Simulation summary

Zr3Ru2CuIn3 in P-62m
functional: linear response in r2SCAN
electron-phonon coupling parameter λ_el-ph: 0.46

xenon difluoride in I4/mmm, no. 139
functional: r2SCAN+rVV10
V/N: 20 Å³ per atom

ScAlZr12N16 in P4/mmm, no. 123
functional: r2SCAN, for the best-conducting or the mean polarisation
energy of the first plasmon for the polarisation of highest conductivity or averaged over polarisations: 1.85 eV

Al2Mo3O8 in P63mc, no. 186, NM calculation
functional: r2SCAN meta-GGA
theoretical energy gap: 0.5 eV

Be2Ge in Fm-3m, no. 225
functional: r2SCAN meta-GGA
modulus of elasticity in shear: 67 GPa
Young's modulus (Y): 164 GPa

Mg4Al2Te7 in P21, no. 4
functional: r2SCAN meta-GGA
incompressibility: 29 GPa

Ge3Te5S in Cc, no. 9, (110) face
functional: r2SCAN meta-GGA
surface formation energy: 0.1 J/m2

Y4PtGa12 in Im-3m, no. 229
functional: r2SCAN meta-GGA
V/N: 19 Å³ per atom

MgAl3SiP5 in C2221, no. 20
functional: r2SCAN+rVV10
magnetic moment per atom: 0.0 Bohr magnetons per atom

Zr6N5 in C2/m, no. 12, spin-orbit: if heavy
functional: r2SCAN meta-GGA
logarithmic moment ω_log of the Eliashberg spectral function at the r2SCAN level, after any spin-orbit correction: 28.7 meV
clean-limit London penetration depth (r2SCAN, with any spin-orbit correction): 60 nm
intrinsic coherence length ξ_0 (r²SCAN, SOC-corrected where applicable): 74 nm
r2SCAN pairing gap variation over the Fermi surface, with spin-orbit correction if any: 69 %
λ × mean-squared phonon energy from r2SCAN (SOC correction included, if any): 914 meV²

SrWON2 in Amm2
functional: HSE06 with spin-orbit coupling
Rashba contribution to the spin texture at the valence band edge (HSE06): 0.00 %

ZnSiAsP in I212121, no. 24
functional: r2SCAN meta-GGA
density: 4.11 g/cm³
energy relative to competing phases: 8 meV per atom
cohesive energy: 3.43 eV per atom